Computed values

Formula & Space group & Case & Method & Remark & Result \\
\hline
Ga$_{2}$AlAsSe$_{3}$ & No. 8 & Sn$_{Al}$, 1 out of 6 & DFT-r2SCAN & doubtful & substitution energy 2.30 eV \\
Hf2ZrTiSe8 & P2/m & Y substituting for Hf, 1 in 6 & r²SCAN+D3(BJ) & - & lattice constant a 8.878 Å; lattice constant b 3.738 Å; lattice constant c 8.914 Å; mean distance from the doped site to its 6 nearest neighbours 2.796 Å; change in volume per atom 0.393 % \\
Ba$_{3}$Au$_{2}$Zn$_{2}$As$_{4}$ & No. 164 & Mg$_{Au}$, 1 out of 6 & SOGGA & doubtful: it includes the strain energy of another functional's geometry & substitution energy 0.76 eV \\
La6SiP2Se3 & C2/m & neutral P vacancy, 36-atom cell & DFT-r2SCAN & - & mean outward shift of the defect site's first shell of neighbours 0.081 Å; largest shift of a host atom 0.093 Å \\
AlB4N3P2 & Imm2 & - & DFT-PBEsol & - & calculated widest gap near the Fermi level 0.775 eV; calculated gap between filled and empty levels 0.775 eV \\
Na$_{2}$UO$_{3}$ & No. 12 & - & DFT-PBEsol & - & shortest distance between two atoms 2.236 Å \\
Mg2CuPt11Ga2 & Cm & far pair & DFT-r2SCAN & - & shortest distance between the two Cu atoms 4.781 Å \\
rocksalt lead selenide & - & Na$_{Pb}$, 1 out of 16 & PET-MAD-S 1.6 (machine-learned potential) & - & substitution energy -1.20 eV \\
Sr$_{3}$SbBr$_{3}$ & No. 221 & Bi$_{Sb}$, 1 out of 4 & DFT-r2SCAN & - & calculated widest gap near the Fermi level 1.871 eV; calculated gap between filled and empty levels 1.871 eV \\
Li$_{2}$CrO$_{2}$F & No. 164 & neutral O$_{i}$, 24-atom simulation cell, with respect to the elemental phases & r²SCAN+rVV10 & not the ground state & defect formation energy 2.59 eV \\
HfZrCN & No. 156 & - & optB88-vdW & - & density of states within about 0.4 eV of the Fermi level 0.252 states/eV per atom \\
Mn$_{2}$Ga$_{2}$Sn(0001) slab & No. 164 & thickness t = 9.9 Å & MACE-MPA-0 (machine-learned potential) & - & surface energy 1.18 J/m2 \\
kyanite (Al2SiO5) & P-1 & Li substituting for Si (site 2 of 2), 1 in 8 & DFT-PBEsol & doubtful: the cell isn't fully relaxed & net spin moment of the cell 3 μB; largest spin moment on one atom 0.565 μB \\
Ti$_{5}$C$_{4}$O(0 0 1) slab & No. 71 & thickness t = 22.8 Å & HSEsol & - & density of states within about 0.2 eV of the Fermi level 0.195 states/eV per atom \\
Sc$_{4}$RhPt$_{2}$Pd & No. 166 & neutral Pt$_{Pd}$, 32-atom supercell & DFT-r2SCAN & - & density of states within about 0.4 eV of the Fermi level 0.559 states/eV per atom \\
Ta3Mo2Fe & P4/mmm & (110) surface, 8.9 Å film & DFT-HSE06 & - & net moment 0.24 μB/atom \\